Calculations on the etch step (*Ge)(*GeF)GeF2 + HF(g) → (*Ge)GeF3 + *GeHF (HF breaking the Ge-Ge chain bond; once the site has reacted with 1 F2) on Ge(110), with one F on each top Ge atom (1.36 nm² cell) with RPBE//r2SCAN+rVV10 (remark: r2SCAN+rVV10 missed its lab check on barriers) yield an energy barrier from the adsorbed reactants to the transition state of 1.46 eV, an E_TS (relative to separated reactants) of 1.39 eV and a reverse activation barrier of 0.97 eV.
Calculations on the band of the symmetric Si-C stretch of CH3 bonded to Si (one mode per cell) at the reacting site after the step O-H* + SiMe3Cl → O-SiMe3* + HCl on hydroxylated α-Al2O3(0001) surface with 15.3 bridging OH groups per nm² (1.4 nm² cell) with r2SCAN+rVV10 (remark: not checked against measurements; the product may have lower forms; less sure, as it couples to atoms that were held) yield an integrated IR absorption intensity per cell, polarised along the surface normal of 28 km/mol.
With r2SCAN meta-GGA, we obtain for a Zn atom (bonded to 4 O; 3.84 Å from the defect) at an O vacancy (charge 0; the missing O was bonded to 4 Zn; nearest metals Zn at 1.7 Å, Zn at 1.7 Å, Zn at 1.8 Å, Zn at 2.4 Å and Zn at 3.2 Å) in In-Zn-O in the amorphous phase (In:Zn at. ratio 1:5) (remark: such values missed their lab check; a learned potential made the glass) a ⁶⁷Zn quadrupole coupling constant (C_Q) of -24.1 MHz and a quadrupolar asymmetry parameter η_Q of 0.46.
Calculations on the gas-phase reaction Mo((CH3)3CN)2(N(CH3)2)2 + SiH3OH → Mo((CH3)3CN)2(N(CH3)2)(OSiH3) + HN(CH3)2 (second reactant: a molecular model of a lone silanol, in its smallest model; surface modeled: silica) with ωB97X-D3(BJ) yield a reaction entropy change ΔS at 298 K and a pressure of 1 bar of -8.7 J/(mol K) and a ΔZPVE from reactants to products of 7.5 kJ mol⁻¹.